First-principles data

DFT-HSE06 predicts that ErRu2Si2 (space group I4/mmm, tetragonal) has an electronic DOS in a window of about ±0.2 eV centered on the Fermi energy of 0.368 states/eV per atom, a spin polarisation in the vicinity of the Fermi level of -4.20 % and a largest local magnetic moment (spin contribution) of 3.036 μ_B. As measured, it has an ordered moment of 6.6 μB (for Er).
DFT-HSE06 predicts that the (311) surface of gamma′-TaCo3 (thickness t = 4.3 Å) has an electronic DOS in a window of about ±0.2 eV centered on the Fermi energy of 0.280 states/eV per atom, a spin polarisation in the vicinity of the Fermi level of 22.80 % and a largest local magnetic moment (spin contribution) of 1.987 μ_B.
HISS+SOC predicts that the (100) surface of Cu2InSn (space group Pmmn) (6.1 Å film) (remark: doubtful) has an electronic DOS in a window of about ±0.2 eV centered on the Fermi energy of 0.276 states/eV per atom.
DFT-PBEsol gives a (001)-oriented slab of TiIn (~10 Å thick ({10-10} of the parent hexagonal lattice), outermost In replaced by Au) an electronic DOS in a window of about ±0.2 eV centered on the Fermi energy of 1.144 states/eV per atom, a spin polarisation in the vicinity of the Fermi level of 13.77 % and a largest local magnetic moment (spin contribution) of 1.049 μ_B.
r2SCAN+D3(BJ) predicts that the (110) surface of orthorhombic IrSi (thickness t = 5.6 Å) has an electronic DOS in a window of about ±0.2 eV centered on the Fermi energy of 0.555 states/eV per atom.
DFT-HSE06 gives KPrS2 (space group R-3m, rhombohedral) an electronic DOS in a window of about ±0.2 eV centered on the Fermi energy of 0.636 states/eV per atom, a spin polarisation in the vicinity of the Fermi level of 100 % and a largest local magnetic moment (spin contribution) of 2.027 μ_B.
DFT-r2SCAN predicts that the (100) surface of Ca5LaN4 (space group C2/m, monoclinic) (thickness t = 15.2 Å) has an electronic DOS in a window of about ±0.2 eV centered on the Fermi energy of 0.334 states/eV per atom.
PBEsol+SOC gives the (11-20) surface of Co2AgAl4 (space group R-3m, rhombohedral) (thickness t = 4.2 Å) an electronic DOS in a window of about ±0.2 eV centered on the Fermi energy of 0.881 states/eV per atom, a largest local magnetic moment (spin contribution) of 1.330 μ_B and a maximum magnitude of the site-projected orbital moment of 0.067 μ_B.
BEEF-vdW predicts that the (001) surface of ZrCuGe (space group P4/nmm, tetragonal) (thickness t = 13.3 Å) has an electronic DOS in a window of about ±0.2 eV centered on the Fermi energy of 0.557 states/eV per atom.
DFT-r2SCAN predicts that the (101) surface of Ca2Ag (space group I4/mcm, tetragonal) (thickness t = 12.2 Å) (remark: doubtful) has an electronic DOS in a window of about ±0.2 eV centered on the Fermi energy of 0.761 states/eV per atom.
DFT-r2SCAN predicts that the (100) surface of Ba2In (space group Pnma, orthorhombic) (thickness t = 7.8 Å) has an electronic DOS in a window of about ±0.2 eV centered on the Fermi energy of 1.339 states/eV per atom.
vdW-DF3-opt2 predicts that MgTaGe (space group P4/nmm) has an electronic DOS in a window of about ±0.2 eV centered on the Fermi energy of 0.397 states/eV per atom.
DFT-HSE06 gives a (001)-oriented slab of MoCoNi2 (~8 Å thick ({0001} of the parent hexagonal lattice), outermost Co replaced by Pt) an electronic DOS in a window of about ±0.2 eV centered on the Fermi energy of 0.478 states/eV per atom.
DFT-HSE06 predicts that the (11-20) surface of Hf2S (space group P63/mmc, hexagonal) (thickness t = 8.4 Å) has an electronic DOS in a window of about ±0.2 eV centered on the Fermi energy of 0.416 states/eV per atom.
DFT-HSE06 predicts that Ba3Pd2Zn4 (space group C2/m) has an electronic DOS in a window of about ±0.2 eV centered on the Fermi energy of 0.546 states/eV per atom.
DFT-r2SCAN gives a (010) film of CaZr5N6 (about 15 Å thick ({110} on the underlying cubic axes), with C for the outermost N) an electronic DOS in a window of about ±0.2 eV centered on the Fermi energy of 0.349 states/eV per atom.
DFT-PBEsol predicts that the (100) surface of UCoAs2 (space group P4/nmm) (3.9 Å film) has an electronic DOS in a window of about ±0.2 eV centered on the Fermi energy of 1.592 states/eV per atom, a spin polarisation in the vicinity of the Fermi level of 75.48 % and a largest local magnetic moment (spin contribution) of 1.071 μ_B.
DFT-HSE06 predicts that the (101) surface of Au2In (space group I4/mcm, tetragonal) (thickness t = 11.4 Å) has an electronic DOS in a window of about ±0.2 eV centered on the Fermi energy of 0.330 states/eV per atom.
DFT-r2SCAN predicts that the (11-20) surface of VMoMnFeAl (space group R3m, rhombohedral) (thickness t = 8.1 Å) has an electronic DOS in a window of about ±0.2 eV centered on the Fermi energy of 0.792 states/eV per atom.
WC predicts that V4W3Cr (space group P4/mmm, tetragonal) has an electronic DOS in a window of about ±0.2 eV centered on the Fermi energy of 0.875 states/eV per atom.
DFT-HSE06 gives the (010) surface of Ba2IrPdIn4 (space group Amm2, orthorhombic) (thickness t = 4.5 Å) an electronic DOS in a window of about ±0.2 eV centered on the Fermi energy of 0.376 states/eV per atom.
DFT-HSE06 gives a (100)-oriented slab of Mg2Ru2Sn (ca. 10 Å thick, in the ordered crystal's own setting, outermost Mg sites occupied by Zn) (remark: doubtful: the cells may be in different spin or electronic states, so their differences needn't come from the stated change) an electronic DOS in a window of about ±0.2 eV centered on the Fermi energy of 0.365 states/eV per atom.
DFT-PBEsol predicts that the (10-10) surface of Y2Ir3Ga (space group P63/mmc, hexagonal) (thickness t = 4.7 Å) has an electronic DOS in a window of about ±0.2 eV centered on the Fermi energy of 0.876 states/eV per atom.
DFT-PBEsol gives a (110) film of V5Cr3 (about 8 Å thick, with Mo for the outermost Cr) (remark: doubtful) an electronic DOS in a window of about ±0.2 eV centered on the Fermi energy of 0.831 states/eV per atom.